DFT results

| Crystal | Symmetry | Case | Functional | Remark | Result |
|---|---|---|---|---|---|
| KTlCl2 | P-3m1, trigonal | in the unit cell of KTlBr2 | DFT-PBEsol | doubtful | hole effective mass (harmonic mean over directions) 1.598 m0 |
| tetragonal beryllium sulfate | - | external pressure of 8 GPa | GW (G0W0 from PBE) | - | computed E_g 10.64 eV |